DFT results

Task: estimate the DFT (r2SCAN) result for W2MnPtNi2 (P4mm) (+1.6% biaxial strain in the (100) plane).
Answer: magnetization M 0.00 Bohr magnetons per atom

Task: estimate the MACE-MPA-0 (machine-learned potential) result for Y2SbTe (Imma).
Answer: atomic volume 29.7 Å3/atom

Task: estimate the DFT (r2SCAN) result for BaScAl2O6 (No. 148).
Answer: density of states within about 0.2 eV of the Fermi energy 0.923 states/eV per atom

Q: What does WC give for LiSr2AuO4 (P4/mmm) (-2% biaxial strain in the (001) plane) (remark: doubtful)?
A: The electron effective mass m* is 0.34 m_0.

Task: estimate the hybrid DFT (HSE06) result for Cd3Zn2Te4Se (No. 8) (1.5 GPa).
Answer: calculated smallest direct gap 1.617 eV and orientationally averaged effective hole mass (harmonic average) 0.249 m_0

Q: What does GLLB-SC give for C7H6P2 (No. 4) (remark: doubtful)?
A: The orientationally averaged effective hole mass (harmonic average) is 3.992 m_0.

Q: What does hybrid DFT (HSE06) give for Pb5SnSe6 (No. 164) (+1% uniaxial deformation along [0001])?
A: The mean transverse strain ε_trans is -0.333 %.

Q: What does DFT-PBEsol give for Sn2TiO4 (P42/mbc) (+1.5% uniaxial strain along [110])?
A: The electron effective mass m* is 1.18 m_0.